AuC2Rb (110) (P4/mmm, tetragonal), 9.5 Å slab; hybrid DFT (HSE06); electron affinity 2.29 eV
GeO6Ti2 (001) (P42/mnm, tetragonal), 4.4 Å slab; r²SCAN+D3(BJ)-ATM; electron affinity 3.63 eV
Ca2Se4Sn (010) (Pbam, orthorhombic), 11.7 Å slab; hybrid DFT (HSE06); electron affinity 4.26 eV
RuPS (P21/c), (100) surface, 16.0 Å film; DFT-LDA; electron affinity 4.94 eV
BaPdS2, (110) film, about 11 Å thick, with Ca for the outermost Ba; hybrid DFT (HSE06); electron affinity 3.51 eV
Cl6MnTlV (11-20) (P312, trigonal), 9.5 Å slab; hybrid DFT (HSE06); electron affinity 4.89 eV
ClHLi2 (11-20) (R-3m, rhombohedral), 11.6 Å slab; DFT (r2SCAN); electron affinity 1.40 eV
Ca2MgO3 (010) (Immm, orthorhombic), 11.6 Å slab; DFT (r2SCAN); electron affinity 0.90 eV